Within DFT-r2SCAN, the Mn-O pair (Mn on Ru's site and interstitial O) in Ru (P63/mmc) (96-site supercell, 3.22 Å apart, sharing 2 host neighbours, O beside 4 Ru) (remark: the functionals find different magnetic states) is found to have a Mn magnetic moment of 3.24 Bohr magnetons and an O magnetic moment of 0.00 Bohr magnetons.